Simulation summary

ordered Zr$_{0.5}$Ti$_{0.5}$Te$_{2}$ (P2/m), +2.4% biaxial strain in (100), no Poisson relaxation; r2SCAN+D3(BJ); average nearest-neighbor distance: 2.826 Å; minimum first-shell distance around Zr: 2.898 Å; longest Zr–X distance (X = first-shell neighbor): 2.903 Å
TaSbRh6 (P4/mmm), -3.6% uniaxial strain along [110], other dimensions held; DFT (r2SCAN); average nearest-neighbor distance: 2.654 Å; minimum first-shell distance around Rh: 2.654 Å; longest Rh–X distance (X = first-shell neighbor): 2.775 Å
Hg$_{5}$Pt$_{3}$ (Cmmm), fixed Pt$_{3}$Ag$_{5}$ cell; DFT (r2SCAN); average nearest-neighbor distance: 2.779 Å; ⟨d⟩ from the Hg site to its 12 NNs: 2.860 Å
ordered LaZnAl$_{0.75}$In$_{0.25}$ (Pm), -2.25% strain along [100], no Poisson relaxation; DFT (r2SCAN); average nearest-neighbor distance: 2.837 Å; minimum first-shell distance around In: 2.730 Å; longest In–X distance (X = first-shell neighbor): 3.466 Å
In$_{2}$LaPdSi (I4mm), shear strain of +3.6% between the [001] and [100] directions; DFT (r2SCAN); average nearest-neighbor distance: 2.652 Å; minimum first-shell distance around Si: 2.321 Å; longest Si–X distance (X = first-shell neighbor): 2.321 Å
Se$_{6}$Sn$_{2}$Ti, two-dimensional structure, isotropic in-plane strain of +4%; DFT (r2SCAN); average nearest-neighbor distance: 2.676 Å; vertical distance between the top and bottom atoms: 3.064 Å; minimum first-shell distance around Ti: 2.627 Å; longest Ti–X distance (X = first-shell neighbor): 2.649 Å
Nb$_{2}$Ta$_{5}$ (I4/mmm), -4.5% biaxial strain in (001), no Poisson relaxation; DFT (r2SCAN); average nearest-neighbor distance: 2.772 Å; minimum first-shell distance around Ta: 2.774 Å; longest Ta–X distance (X = first-shell neighbor): 2.787 Å
MgTi2C (R-3m), +5.4% shear strain between [11-20] and [0001]; DFT (r2SCAN); average nearest-neighbor distance: 2.342 Å; minimum first-shell distance around Mg: 3.049 Å; longest Mg–X distance (X = first-shell neighbor): 3.240 Å